Computed values

tetragonal Sn3Si7 (I-4m2, #119), -1% biaxial strain in the (001) plane
functional: SevenNet-0 (machine-learned potential)
remark: doubtful: it relaxed to a cell whose proportions differ from the given one's by over 8%
strain energy Es: 1.168 meV per atom
mean in-plane stress σ∥ (positive = tensile): -0.782 GPa

orthorhombic CdZnSeTe (Pmm2, #25), +1% biaxial strain in the (001) plane
functional: SOGGA
strain energy Es: 0.788 meV per atom
mean in-plane stress σ∥ (positive = tensile): 0.523 GPa

stannite-type Cu2HgSnS4, -2.4% uniaxial strain along [100]
functional: MACE-MPA-0 (machine-learned potential)
strain energy Es: 1.188 meV per atom
uniaxial stress σ (positive in tension): -0.690 GPa

monoclinic HfS3 (hafnium trisulphide) (P2_1/m, #11), -4.5% uniaxial strain along [010]
functional: r2SCAN+rVV10
strain energy Es: 23.12 meV per atom
uniaxial stress σ (positive in tension): -8.238 GPa

bromellite (beryllium monoxide), +1% biaxial strain in the (10-10) plane
functional: r²SCAN
strain energy Es: 1.889 meV per atom
mean in-plane stress σ∥ (positive = tensile): 4.939 GPa

2H-YCuO2, -1.6% uniaxial strain along [0001]
functional: r2SCAN+D3(BJ)-ATM
strain energy Es: 2.718 meV per atom
uniaxial stress σ (positive in tension): -3.541 GPa

Mg2Sn2Se3Te (Cm), -2% biaxial strain in the (100) plane
functional: r²SCAN
strain energy Es: 4.667 meV per atom
mean in-plane stress σ∥ (positive = tensile): -1.451 GPa

orthorhombic Ca3GeO (Imma, #74), +0.75% biaxial strain in the (001) plane
functional: MACE-MPA-0+D3(BJ) (machine-learned potential)
strain energy Es: 0.995 meV per atom
mean in-plane stress σ∥ (positive = tensile): 0.997 GPa

tetragonal AcSBr (P4/nmm, #129), -2.4% uniaxial strain along [001]
functional: r²SCAN
strain energy Es: 4.614 meV per atom
uniaxial stress σ (positive in tension): -1.933 GPa

tetragonal Al2PAs (P-4m2, #115), -2% biaxial strain in the (110) plane
functional: GFN1-xTB (tight binding)
strain energy Es: 5.135 meV per atom
mean in-plane stress σ∥ (positive = tensile): -1.968 GPa

monoclinic Rb2ZrCl2I4 (C2/m, #12), +0.5% biaxial strain in the (001) plane
functional: PET-OMAD-S (machine-learned potential)
strain energy Es: 0.158 meV per atom
mean in-plane stress σ∥ (positive = tensile): 0.132 GPa

hexagonal YSi2 (yttrium disilicide) (P6/mmm, #191), +3.6% uniaxial strain along [1-100]
functional: r2SCAN+rVV10
remark: doubtful
strain energy Es: -8.723 meV per atom

ZnSeF (C2), +2.4% biaxial strain in the (001) plane, other dimensions held
functional: PBEsol
strain energy Es: 4.254 meV per atom
mean in-plane stress σ∥ (positive = tensile): 1.302 GPa

3R graphite (carbon), -3.6% biaxial strain in the (0001) plane
functional: GFN1-xTB (tight binding)
strain energy Es: 115.4 meV per atom
mean in-plane stress σ∥ (positive = tensile): -64.69 GPa

orthorhombic CsBrF2 (Pnnm, #58), +1% biaxial strain in the (010) plane
functional: WC
strain energy Es: 0.403 meV per atom
mean in-plane stress σ∥ (positive = tensile): 0.224 GPa

tetragonal Nb2Co (I4/mcm, #140), +1.5% biaxial strain in the (110) plane
functional: PET-OMAD-S (machine-learned potential)
strain energy Es: 3.117 meV per atom
mean in-plane stress σ∥ (positive = tensile): 2.191 GPa